Computed values

With DFT (PBE), we obtain for a neutral Te vacancy in rock-salt PbTe [Fm-3m] (32-atom cell) a computed gap between filled and empty levels of 0.119 eV. With DFT (PBE), we obtain for a neutral native Sn interstitial (Sn<sub>i</sub>) in orthorhombic ordered Sn<sub>0.125</sub>Si<sub>0.375</sub>Ge<sub>0.5</sub> [#38] (32-atom cell) a computed gap between filled and empty levels of 0.000 eV. Calculations on rhombohedral N<sub>3</sub>NbTa<sub>2</sub> [#155] with HSEsol yield a computed gap between filled and empty levels of 0.000 eV. Calculations on a neutral In vacancy defect (VIn) (site 1 of 4) in monoclinic ordered In<sub>0.8</sub>Ga<sub>0.2</sub>P<sub>0.8</sub>As<sub>0.2</sub> [#8] (30-atom cell) with DFT (PBE) yield a computed gap between filled and empty levels of 0.000 eV. Calculations on Ga incorporated on the Si sublattice (GaSi) in tetragonal ordered Ge<sub>0.75</sub>Si<sub>0.25</sub> [#115] (1 in 8) with DFT (PBE) yield a computed gap between filled and empty levels of 0.000 eV. Calculations on a neutral B vacancy defect (VB) (site 3 of 3) in orthorhombic As<sub>6</sub>B<sub>5</sub>Ga [#25] (24-atom cell) with r2SCAN+D3(BJ) yield a computed gap between filled and empty levels of 0.000 eV. With revTPSS, we obtain for Ba incorporated on the Sr sublattice (BaSr) in cubic Si<sub>2</sub>Sr (25% Ba) a computed gap between filled and empty levels of 0.027 eV. With HSE06@PBE, we obtain for C substituting for N (next to 3 Si) in Hf3Si3N8 [R3] (1 in 16) a computed gap between filled and empty levels of 2.098 eV, a net spin moment of the cell of 1 μB and a largest spin moment on one atom of 0.224 μB. Calculations on Si incorporated on the Ga sublattice (SiGa) (site 1 of 5) in orthorhombic Ga<sub>5</sub>InPSb<sub>5</sub> [#25] (20% Si) with MS2 yield a computed gap between filled and empty levels of 0.000 eV. With PBE+D3(BJ), we obtain for CuAu-I ordered In<sub>0.5</sub>Ga<sub>0.5</sub>As a computed gap between filled and empty levels of 0.000 eV. With DFT-LDA, we obtain for As incorporated on the Se sublattice (AsSe) in tetragonal ordered CdSe<sub>0.5</sub>Te<sub>0.5</sub> [#115] (1 in 8) a computed gap between filled and empty levels of 0.000 eV. Calculations on P incorporated on the Se sublattice (PSe) (next to 4 Hg) in trigonal HgS<sub>2</sub>SeZn<sub>2</sub> [#156] (1 in 6) with r2SCAN meta-GGA (remark: doubtful: the moment doesn't fit the electron count, so bands are partly filled on this k-mesh) yield a computed gap between filled and empty levels of 0.000 eV. With HSE06 hybrid DFT, we obtain for monoclinic ordered Si<sub>0.5</sub>Ge<sub>0.3</sub>Sn<sub>0.2</sub> [#8] a computed gap between filled and empty levels of 0.056 eV. With HSE06 hybrid DFT, we obtain for trigonal ordered ZrSe<sub>0.5</sub>Te<sub>1.5</sub> [#156] (under -0.5% of biaxial strain in the (0001) plane) a computed gap between filled and empty levels of 0.041 eV. Calculations on Se incorporated on the Te sublattice (SeTe) (site 1 of 6) in trigonal BiSb<sub>5</sub>Te<sub>6</sub> [#156] (1 in 18) with HSE06@PBE (remark: doubtful: the step to a band edge, which was taken from another method's bands, may not hold here) yield a computed gap between filled and empty levels of 0.092 eV. With DFT-LDA, we obtain for O incorporated on the N sublattice (ON) in trigonal Ga<sub>3</sub>NP<sub>2</sub> [#156] (1 in 4) a computed gap between filled and empty levels of 0.000 eV.